1. Fr2LiCeI6 (Fm-3m): r2SCAN+U avg. Bader vol. (Fr) 49.1 Å^3, avg. Bader vol. (Li) 4.3 Å^3, avg. Bader vol. (Ce) 22.0 Å^3, avg. Bader vol. (I) 55.1 Å^3